DFT results

InGaZnO4 in the amorphous phase, In atom (bonded to 5 O at 2.06 to 2.26 Å), pristine, quenched model 7
functional: HSE06 on r²SCAN geometries
remark: such values missed their lab check, which had only other elements; a learned potential made the glass; the sign means little, as η is near 1
¹¹⁵In C_Q: 275 MHz